Computed values

With r2SCAN, we obtain for the (1 0 1) surface plane of CoHfGe (Pnma) a surface energy of 1.91 J/m2.
Calculations on AgTh4Se3 (I4/mmm) with r2SCAN+rVV10 yield a density of 9.87 g/cm³, an energy above competing phases of 18 meV/atom, a cohesive energy of 5.91 eV/atom and a states at Fermi level of 0.57 per eV per atom.
Calculations on Sn3CaTe4 (R-3m) with r2SCAN+rVV10 yield a formation energy of -0.66 eV/atom.
Calculations on BaSe2C2N2 (C2/c) with DD-RSH-CAM yield a calculated band gap by DD-RSH-CAM of 6.01 eV.
With r2SCAN, we obtain for SnNi3La3 (P63/m) a magnetic moment of 0.00 μB/atom.
With r2SCAN+D4, we obtain for Ge5Te6 (R-3m) a magnetic moment of 0.00 μB/atom.
Calculations on TiSc (P-6m2) with r2SCAN+rVV10 yield a shear modulus of 38 GPa and a Young's modulus of 97 GPa.
With r2SCAN, we obtain for the (0001) surface plane of AlSiTe3 (P-31m) a surface energy of 0.03 J/m2.